AgScSe2 [R-3m]
functional: r²SCAN+D3(BJ)
calculated electronic band gap: 1.26 eV